A Cl atom (bonded to W, and to Al of the surface; Cl-W 2.43 Å, Cl-surface Al 2.34 Å; one of 2 alike) of intact adsorbed WOCl4 on bare NiAl(110) (coverage 1.08 per nm²) was studied in r2SCAN+rVV10 (remark: partly dissociated, with a bond stretched by over 18%), where its height above the adsorbate-free surface's top heavy atom equals 2.4 Å. An F atom (in C5HF6O2; bonded to C; F-C 1.32 Å; one of 2 alike) of reacted hexafluoroacetylacetone (enol) (split into C5HF6O2 (on Hf and O) and H (on O)) on clean monoclinic HfO2(001) slab (θ = 0.95 nm⁻²) was studied in r2SCAN+rVV10 (remark: the surface is metastable, as it has a lower form; other products may be lower), where its height above the adsorbate-free surface's top heavy atom equals 2.3 Å.